Calculated properties

Q: What does HSE06@PBE give for an atomically thin sheet of Sb3Ga3Se6TeS2 (remark: doubtful)?
A: The E_vac − E_CBM is 4.34 eV.

Task: estimate the LAK result for tetragonal MgHg2Te3(100) surface in I-4m2, #119 (9.2 Å film).
Answer: E_vac − E_CBM 4.04 eV

Task: estimate the r²SCAN result for chalcostibite CuSbS2(100) surface in Pnma, #62 (12.0 Å film).
Answer: E_vac − E_CBM 4.79 eV
When CuSbS2 (Pnma) is measured, the electron affinity is 3.43 eV (XPS).

Q: What does GGA-PBEsol give for a (001) surface slab of HfO2 (about 10 Å thick, with Se for the outermost O)?
A: The E_vac − E_CBM is 4.12 eV.

Task: estimate the r²SCAN result for MgO(110) surface (6.0 Å film).
Answer: E_vac − E_CBM 2.31 eV
Measurements on MgO (rocksalt, Fm-3m) find an electron affinity of 0.85 eV (300 K).

Task: estimate the GGA-PBE result for rhombohedral ordered In0.8Ga0.2As0.8Sb0.2(11-20) surface in R3m, #160 (8.6 Å film).
Answer: E_vac − E_CBM 3.93 eV

Q: What does GGA-PBE give for orthorhombic Al2O3(010) surface in Pnnm, #58 (9.7 Å film)?
A: The E_vac − E_CBM is 4.22 eV.
Experiment gives Al2O3 (phase not stated) an electron affinity of 1.92 eV.

Q: What does LDA give for a sheet of BiSbTe3 in C2/m (1 layer)?
A: The E_vac − E_CBM is 4.62 eV.

Q: What does GGA-PBEsol give for monoclinic ordered Cd0.25Zn0.75O(010) surface in Cm, #8 (5.0 Å film)?
A: The E_vac − E_CBM is 4.65 eV.

Q: What does r2SCAN+D3(BJ) give for a sheet of BiSbSeTe2 in R3m (3 layers) (remark: doubtful)?
A: The E_vac − E_CBM is 4.38 eV.

Q: What does PBE+D3(BJ) give for the (0001) surface of hexagonal Na3Sb in P63/mmc (14.3 Å film)?
A: The E_vac − E_CBM is 2.26 eV.
Experimentally, Na3Sb (hexagonal, P63/mmc) has an electron affinity of 2.5 eV (n-type).

Q: What does HSE06@PBE give for an atomically thin sheet of ordered GaTe0.5S0.5 (remark: doubtful)?
A: The E_vac − E_CBM is 4.08 eV.

Task: estimate the GGA-PBE result for cotunnite-type CaH2(010) surface (3.6 Å film).
Answer: E_vac − E_CBM 1.90 eV

Q: What does PBE+D3(BJ) give for an atomically thin sheet of SiP?
A: The E_vac − E_CBM is 3.93 eV.

Task: estimate the LDA result for the (110) surface of stishovite (SiO2) in P42/mnm (11.8 Å film).
Answer: E_vac − E_CBM 4.32 eV
When SiO2 (phase not stated) is measured, the electron affinity is 0.9 eV.

Task: estimate the MS2 result for trigonal ordered CdSe0.5Te0.5(11-20) surface in P3m1, #156 (4.5 Å film).
Answer: E_vac − E_CBM 3.48 eV

Q: What does PBE+D3(BJ) give for an atomically thin sheet of rhombohedral SbVC2 in R3m, #160 (2 layers) (remark: doubtful)?
A: The E_vac − E_CBM is 5.43 eV.

Q: What does GGA-PBEsol give for the (001) surface of LiAlO2 in P41212 (14.1 Å film)?
A: The E_vac − E_CBM is 2.47 eV.

Q: What does GGA-PBEsol give for a sheet of SrSbSe3?
A: The E_vac − E_CBM is 4.63 eV.

Q: What does GGA-PBEsol give for trigonal ordered CuIn0.5Ga0.5O2(11-20) surface in P-3m1, #164 (6.3 Å film)?
A: The E_vac − E_CBM is 4.37 eV.

Task: estimate the GGA-PBEsol result for trigonal Si3CGe2(11-20) surface in P3m1, #156 (3.6 Å film).
Answer: E_vac − E_CBM 4.41 eV

Q: What does LDA give for an atomically thin sheet of monoclinic ZrSnS4 in P2/m, #10 (1 layer)?
A: The E_vac − E_CBM is 6.59 eV.

Q: What does r²SCAN give for the (100) surface of AgO4I in I-42m (13.0 Å film)?
A: The E_vac − E_CBM is 6.47 eV.

Q: What does GGA-PBEsol give for orthorhombic ordered ScTa0.5Nb0.5O4(001) surface in Immm, #71 (3.4 Å film)?
A: The E_vac − E_CBM is 4.28 eV.

Q: What does revPBE+D3(BJ) give for the (10-10) surface of SnGe in P-3m1 (3.7 Å film, hydrogen-capped)?
A: The E_vac − E_CBM is 3.90 eV.

Task: estimate the r²SCAN result for an atomically thin sheet of rhombohedral CrCl3 (2 layers).
Answer: E_vac − E_CBM 4.85 eV

Q: What does HSE06@PBE give for an atomically thin sheet of monoclinic ordered MoSe1.5Te0.5 in Cm, #8 (2 layers) (remark: doubtful)?
A: The E_vac − E_CBM is 3.27 eV.

Q: What does HSE06@PBE give for monoclinic LiSbSe2(010) surface in P21/m, #11 (17.2 Å film) (remark: doubtful: the step to a band edge, which was taken from another method's bands, may not hold here)?
A: The E_vac − E_CBM is 4.40 eV.

Task: estimate the GGA-PBEsol result for hexagonal InGa2P3(10-10) surface in P63mc, #186 (3.4 Å film).
Answer: E_vac − E_CBM 3.47 eV

Q: What does HSE06@PBE give for a sheet of Sb2Te3 in Pnma (2 layers)?
A: The E_vac − E_CBM is 3.90 eV.

Task: estimate the GGA-PBE result for an atomically thin sheet of 1T-HfSe2 in P-3m1, #164 (4 layers).
Answer: E_vac − E_CBM 5.05 eV

Q: What does GGA-PBEsol give for a (110) surface slab of ZnSe (about 10 Å thick, with S for the outermost Se)?
A: The E_vac − E_CBM is 3.99 eV.